DFT results

cubic InAs (F-43m, cubic), Ge incorporated on the As sublattice (Ge_As), net charge -1 per defect, number density 1 x 10^20/cm^3, scattering by free charge carriers excluded
functional: HSE06 (partly with r²SCAN force constants) + T-matrix and Boltzmann transport
remark: the same calculation in r2SCAN missed its lab check on dopants that give free carriers; the change in the bonds probably reaches beyond the atoms calculated
mean phonon-defect scattering rate from the mass change alone (0.5 THz): 2.2e-05 ns⁻¹
mean phonon-defect scattering rate from the mass change alone (1 THz): 0.00052 ns⁻¹
mean phonon-defect scattering rate from the mass change alone (1.5 THz): 0.0071 ns⁻¹
mean phonon-defect scattering rate from the mass change alone (2 THz): 0.0096 ns⁻¹

bixbyite In2O3 (Ia-3, cubic), Sb incorporated on the In sublattice (Sb_In), indium site of S6 point symmetry, charge q = +2, scattering from mobile carriers omitted, [defect] = 1 × 10²⁶ m⁻³
functional: PBEsol (partly with r²SCAN force constants) + T-matrix and Boltzmann transport
remark: the same calculation in r2SCAN missed its lab check on dopants that give free carriers
mean phonon-defect scattering rate from the mass change alone (0.5 THz): 6.3e-05 ns⁻¹
mean phonon-defect scattering rate from the mass change alone (1 THz): 0.0010 ns⁻¹
mean phonon-defect scattering rate from the mass change alone (1.5 THz): 0.0061 ns⁻¹
mean phonon-defect scattering rate from the mass change alone (2 THz): 0.026 ns⁻¹
mean phonon-defect scattering rate from the mass change alone (3 THz): 0.51 ns⁻¹
mean phonon-defect scattering rate from the mass change alone (4 THz): 0.41 ns⁻¹

BN (F-43m), Al on B's site, neutral, 1e20 defects/cm³
functional: PBEsol (partly with r²SCAN force constants) + T-matrix and Boltzmann transport
remark: the same calculation in r2SCAN missed its lab check
mean phonon-defect scattering rate from the mass change alone (3 THz): 0.041 ns⁻¹
mean phonon-defect scattering rate from the mass change alone (4 THz): 0.14 ns⁻¹
mean phonon-defect scattering rate from the mass change alone (6 THz): 0.90 ns⁻¹
mean phonon-defect scattering rate from the mass change alone (8 THz): 4.1 ns⁻¹
mean phonon-defect scattering rate from the mass change alone (12 THz): 61 ns⁻¹
mean phonon-defect scattering rate from the mass change alone (16 THz): 73 ns⁻¹

cubic GaAs, Sb incorporated on the Ga sublattice (Sb_Ga), charge state +1, 1 unpaired electron, free-carrier scattering neglected, defect concentration 1 × 10²⁰ cm⁻³
functional: r²SCAN + T-matrix and Boltzmann transport
remark: this method missed its lab check on dopants that give free carriers; leaves out scattering by the defect's spin or reorientation
mean phonon-defect scattering rate from the mass change alone (0.5 THz): 0.0064 ns⁻¹
mean phonon-defect scattering rate from the mass change alone (1 THz): 0.14 ns⁻¹
mean phonon-defect scattering rate from the mass change alone (1.5 THz): 1.6 ns⁻¹
mean phonon-defect scattering rate from the mass change alone (2 THz): 16 ns⁻¹
mean phonon-defect scattering rate from the mass change alone (3 THz): 11 ns⁻¹
mean phonon-defect scattering rate from the mass change alone (4 THz): 2.5 ns⁻¹

β-Ga2O3 (C2/m), F on O's site, threefold (two octahedral Ga neighbors) O site, charge +1, no free-carrier scattering, 1e20 defects/cm³
functional: r²SCAN + T-matrix and Boltzmann transport
remark: this method missed its lab check on dopants that give free carriers; the longest shear waves are probably too slow
mean phonon-defect scattering rate from the mass change alone (1 THz): 0.00014 ns⁻¹

zincblende SiC, Fe incorporated on the Si sublattice (Fe_Si), charge state 0, 1×10²⁰ defects per cm³
functional: HSE06 (partly with r²SCAN force constants) + T-matrix and Boltzmann transport
remark: the same calculation in r2SCAN missed its lab check; from a small supercell, whose images affect the defect strongly
mean phonon-defect scattering rate from the mass change alone (2 THz): 0.070 ns⁻¹
mean phonon-defect scattering rate from the mass change alone (3 THz): 0.42 ns⁻¹
mean phonon-defect scattering rate from the mass change alone (4 THz): 1.7 ns⁻¹
mean phonon-defect scattering rate from the mass change alone (6 THz): 21 ns⁻¹
mean phonon-defect scattering rate from the mass change alone (8 THz): 96 ns⁻¹
mean phonon-defect scattering rate from the mass change alone (12 THz): 41 ns⁻¹

rocksalt MgO, Rh incorporated on the Mg sublattice (Rh_Mg), net charge +1 per defect, number density 1 x 10^20/cm^3, scattering by free charge carriers excluded
functional: HSE06 (partly with r²SCAN force constants) + T-matrix and Boltzmann transport
remark: the same calculation in r2SCAN missed its lab check on dopants that give free carriers
mean phonon-defect scattering rate from the mass change alone (2 THz): 1.4 ns⁻¹
mean phonon-defect scattering rate from the mass change alone (3 THz): 15 ns⁻¹
mean phonon-defect scattering rate from the mass change alone (4 THz): 190 ns⁻¹
mean phonon-defect scattering rate from the mass change alone (6 THz): 86 ns⁻¹
mean phonon-defect scattering rate from the mass change alone (8 THz): 30 ns⁻¹
mean phonon-defect scattering rate from the mass change alone (12 THz): 21 ns⁻¹

rutile SnO2 (P42/mnm), H on O's site, charge +1, no free-carrier scattering, 1e20 defects/cm³
functional: r²SCAN + T-matrix and Boltzmann transport
remark: this method missed its lab check on dopants that give free carriers; rough, as a distortion around the defect is nearly unstable
mean phonon-defect scattering rate from the mass change alone (1.5 THz): 0.011 ns⁻¹
mean phonon-defect scattering rate from the mass change alone (2 THz): 0.031 ns⁻¹
mean phonon-defect scattering rate from the mass change alone (3 THz): 0.12 ns⁻¹
mean phonon-defect scattering rate from the mass change alone (4 THz): 0.50 ns⁻¹
mean phonon-defect scattering rate from the mass change alone (6 THz): 4.1 ns⁻¹
mean phonon-defect scattering rate from the mass change alone (8 THz): 14 ns⁻¹

zincblende GaP, Si incorporated on the Ga sublattice (Si_Ga), net charge +1 per defect, number density 1 x 10^20/cm^3, scattering by free charge carriers excluded
functional: HSE06 (partly with r²SCAN force constants) + T-matrix and Boltzmann transport
remark: the same calculation in r2SCAN missed its lab check on dopants that give free carriers
mean phonon-defect scattering rate from the mass change alone (0.5 THz): 0.0031 ns⁻¹
mean phonon-defect scattering rate from the mass change alone (1 THz): 0.052 ns⁻¹
mean phonon-defect scattering rate from the mass change alone (1.5 THz): 0.29 ns⁻¹
mean phonon-defect scattering rate from the mass change alone (2 THz): 1.1 ns⁻¹
mean phonon-defect scattering rate from the mass change alone (3 THz): 11 ns⁻¹

cubic InP (F-43m, cubic), Ti incorporated on the In sublattice (Ti_In), net charge +1 per defect, number density 1 x 10^20/cm^3, scattering by free charge carriers excluded
functional: PBEsol (partly with r²SCAN force constants) + T-matrix and Boltzmann transport
remark: the same calculation in r2SCAN missed its lab check on dopants that give free carriers
mean phonon-defect scattering rate from the mass change alone (0.5 THz): 0.020 ns⁻¹
mean phonon-defect scattering rate from the mass change alone (1 THz): 0.39 ns⁻¹
mean phonon-defect scattering rate from the mass change alone (1.5 THz): 3.4 ns⁻¹
mean phonon-defect scattering rate from the mass change alone (2 THz): 22 ns⁻¹
mean phonon-defect scattering rate from the mass change alone (3 THz): 30 ns⁻¹

β-Si3N4 (P63/m), Ca on Si's site, charge -2, no free-carrier scattering, 1e20 defects/cm³
functional: PBEsol (partly with r²SCAN force constants) + T-matrix and Boltzmann transport
remark: the same calculation in r2SCAN missed its lab check on dopants that give free carriers; this method makes the pure crystal's conductivity far too high
mean phonon-defect scattering rate from the mass change alone (2 THz): 0.030 ns⁻¹
mean phonon-defect scattering rate from the mass change alone (3 THz): 0.19 ns⁻¹
mean phonon-defect scattering rate from the mass change alone (4 THz): 0.50 ns⁻¹
mean phonon-defect scattering rate from the mass change alone (6 THz): 4.5 ns⁻¹
mean phonon-defect scattering rate from the mass change alone (8 THz): 9.9 ns⁻¹
mean phonon-defect scattering rate from the mass change alone (12 THz): 11 ns⁻¹

GaInZnO4 (R3m, rhombohedral), B incorporated on the In sublattice (B_In), ordered model, charge state 0, off-center B after relaxation, akin to a vacancy–interstitial complex, defect density 1e20 cm^-3
functional: r²SCAN + T-matrix and Boltzmann transport
remark: this method missed its lab check; the real, disordered material conducts heat much less well
mean phonon-defect scattering rate from the mass change alone (0.5 THz): 0.012 ns⁻¹
mean phonon-defect scattering rate from the mass change alone (1 THz): 0.17 ns⁻¹
mean phonon-defect scattering rate from the mass change alone (1.5 THz): 0.85 ns⁻¹
mean phonon-defect scattering rate from the mass change alone (2 THz): 1.8 ns⁻¹
mean phonon-defect scattering rate from the mass change alone (3 THz): 13 ns⁻¹
mean phonon-defect scattering rate from the mass change alone (4 THz): 31 ns⁻¹